crystal & space group & case & theory & remark & result & measured \\
\hline
TiTa5C5 & C2/m, #12 & - & DFT (r2SCAN) & - & intermediate-to-maximum principal plasma frequency ratio 0.97; α_sol (flat surface) 45 %; luminous transmittance in daylight (10 nm film) 25 %; quasi-static Q_LSPR (−ε1/ε2) at 633 nm 0.00; reflectance R at λ = 633 nm 50 %; absolute reflectance anisotropy between polarizations at 633 nm 7 points & - \\
stannite Cu2ZnGeTe4 & - & - & hybrid DFT (HSE06) & - & calculated Eg (direct) 0.50 eV; bandgap calculated with spin–orbit coupling (SOC) 0.17 eV & - \\
WRu3 & P-6m2, #187 & - & r2SCAN+rVV10 & - & shear modulus μ 150 GPa; elastic modulus 392 GPa & - \\
Tl2Se2S (010) & Cmc21, #36 & - & r2SCAN+rVV10 & - & ionization energy 4.30 eV & - \\
CdI2-type FeCl2 & - & - & r2SCAN+rVV10 & the magnetic order is undecided & highest magnetic moment on any atom 3.55 Bohr magnetons; μ_0M_s 0.74 T & FeCl2 (hexagonal, R-3m): ordered moment = 4.4 μB (for Fe, neutron diffraction); FeCl2 (phase not stated): saturation magnetisation = 0.758 T (single crystal, along c, 1.3 K, field-induced saturation of a metamagnet) \\
SmPd2Ga3 & P6/mmm, #191 & - & DFT (r2SCAN) & - & formation energy per atom -0.80 eV atom⁻¹ & - \\
GaSb3O6 & Cmc21 & - & r2SCANh & - & calculated Eg (direct) 4.13 eV; bandgap calculated with spin–orbit coupling (SOC) 4.03 eV; density 5.51 g/cm3; energy relative to competing phases 155 meV atom⁻¹ & - \\
Tl3NbSe4 & I-43m & (110) surface & DFT (r2SCAN) & - & surface energy 0.13 J m⁻² & - \\
Gd2Mn2Si2C & C2/m, #12 & double counting: fixed, bands: pbesol, kelvin: 600 & PBEsol+DMFT at 600 K with a fixed double counting, paramagnetic, with an assumed rate for phonons & - & paramagnetic-state electrical resistivity at 600 K from dynamical mean-field theory 212 uOhm cm; paramagnetic-state thermoelectric power at 600 K from dynamical mean-field theory -11 uV/K & - \\
In2AlN3 & Cmc21 & - & G0W0 from r2SCAN, with spin-orbit coupling where it matters, at 300 K & - & DOS mass of holes mdh from G0W0 quasiparticle bands 1.88 mₑ & - \\
Ti3Co3Ga & Cmcm, #63 & - & isotropic Eliashberg theory in r2SCAN & - & isotropic Migdal–Eliashberg critical temperature 0.8 K & - \\
Ag2ZnSiTe4 & I-4, #82 & carriers: electrons & full matrix elements in PBEsol, on HSE06's bands & not converged & full-matrix-element electron mobility 1800 cm2/V·s & - \\
AuCu3-type ScIn3 & - & - & r2SCAN+rVV10 & - & bulk modulus 68 GPa & - \\
ThRu2Si2 (116) & I4/mmm, #139 & - & r2SCAN+rVV10 & - & workfunction 3.98 eV & - \\
BaGeTeO6 & P312 & - & hybrid DFT (HSE06) & - & calculated band gap 5.07 eV & - \\
LaCuOTe & P4/nmm, #129 & - & hybrid DFT (HSE06) & - & HSE06 conduction-band complexity factor 1.4; smallest principal electron effective mass (HSE06) 0.29 mₑ; maximum eigenvalue of the electron effective mass tensor at the HSE06 level 1.59 mₑ; minimum vertical separation between the two lowest conduction bands near the CBM (HSE06) 0.46 eV; assured HSE06 conduction-band complexity factor 1.4; assured DOS mass md* for electrons from HSE06 0.49 mₑ & - \\
HfNiGa (11-21) & P-62m, #189 & spin-restricted & DFT (r2SCAN) & - & surface energy 1.97 J m⁻² & - \\
ZrGeTe4 & Cmc21 & - & r2SCAN+rVV10 & - & lattice contribution to the thermal conductivity at 300 K, maximized over direction (Boltzmann equation, r2SCAN functional) 7.44 W/mK & - \\
Li2CdSn & Fm-3m, #225 & - & DFT (r2SCAN) & - & volume 18.6 Å³/atom & - \\
LaCuZn & Imma, #74 & - & Meep, on r2SCAN & - & wire-grid extinction ratio (ER) at λ = 365 nm 23.1 dB; transmittance of the wire-grid polariser at a wavelength of 365 nm 66 % & - \\
LuSnSbO6 (2-1-12) & P312, #149 & - & DFT (r2SCAN) & - & surface energy 1.33 J m⁻² & - \\
Na2AuBi & Cmcm, #63 & - & DFT (r2SCAN) & - & volume 26.7 Å³/atom & - \\
Bi2OS2 & P4/nmm, #129 & temperature: 300, carriers: holes, doping: 19 & phonons at Γ and the response to a field (r2SCAN+rVV10) & - & static dielectric constant εs (AMSET input) 136.0; effective polar-optical-phonon (POP) energy 31 meV & - \\
HfMoO4 & Cmmm, #65 & - & hybrid DFT (HSE06) & - & calculated Eg (direct) 1.15 eV & - \\
CaNiIn4 (010) & Cmcm, #63 & spin-restricted & r2SCAN+rVV10 & - & workfunction 4.14 eV & - \\
ordered Mg0.5Hg0.5O & R-3m, #166 & - & r2SCANh & - & static relative permittivity 7.9 & - \\
BaSrY4O8 & Pmc21, #26 & - & DFT (r2SCAN) & - & high-frequency dielectric constant ε∞ (r2SCAN) 3.93 & - \\
SrPd4As2 & Cmmm, #65 & - & linear response in r2SCAN & - & electron-phonon mass enhancement parameter λ at the r2SCAN level 0.76 & - \\
BaHgS2 & Pmc21, #26 & temperature: 100 & DFT (r2SCAN) & - & κL,c(100 K) from DFT (r2SCAN) + phonon BTE 2.91 W/mK & - \\
DyFe5B2 & Immm & - & DFT (r2SCAN) & - & bulk modulus 171 GPa & - \\
Li3CuO3 (001) & P42/mnm, #136 & - & r2SCAN+U & - & surface energy 0.74 J m⁻² & - \\
BaMgF4 & Cmc21, #36 & - & DFT (r2SCAN) & - & static relative permittivity 10.6 & BaMgF4 (Cmc21): static permittivity = 10 (film) \\